Computed values

| compound | symmetry | case | theory | remark | result |
|---|---|---|---|---|---|
| ScCrO4 (scandium chromium oxide) | I41/amd | (110)-oriented surface, t_film = 9.5 Å | DFT-HSE06 | - | largest local spin magnetic moment μ_spin 1.585 μ_B |
| Ta2V3Co intermetallic | R-3m | neutral interstitial nitrogen atom, 24-atom cell, μi = μi(pure element) | DFT-r2SCAN | - | defect formation energy -0.82 eV |
| NiCu3 | P-6m2 | - | EAM (force field) | - | cell volume per atom 11.7 Å³/atom |
| LiBaP (lithium barium phosphide) | P63/mmc | neutral lithium-site vacancy, supercell of 24 atoms | DFT-r2SCAN | - | mean outward relaxation of the nearest neighbours around the defect 0.134 Å; displacement d_max of the most displaced host atom 0.134 Å |
| Fe4Co2Pt5Ni5 intermetallic | Amm2 | palladium-for-platinum substitution (next to 2 Co, 4 Fe, 2 Ni and 4 Pt), site fraction 1/10 | DFT-PBEsol | - | average DOS within approximately ±0.4 eV of the Fermi level 0.863 states/eV per atom; spin polarization near EF -48.63 %; net spin magnetisation per cell 40.35 μ_B; largest local spin magnetic moment μ_spin 2.994 μ_B |
| Ti2As | P31m | Hf substituting for Ti (11-fold site), 1 in 18 | DFT-r2SCAN | - | average DOS within approximately ±0.4 eV of the Fermi level 0.929 states/eV per atom |
| MgLaPd intermetallic | P-62m | (10-10)-oriented surface, t_film = 13.2 Å | PET-MAD-S 1.6 (machine-learned potential) | - | specific surface energy 1.08 J/m² |
| Ga3AlP4 | I212121 | In substituting for Al, 1 in 4 | optB88-vdW | doubtful: it includes the strain energy of another functional's geometry | ΔE_sub 1.33 eV |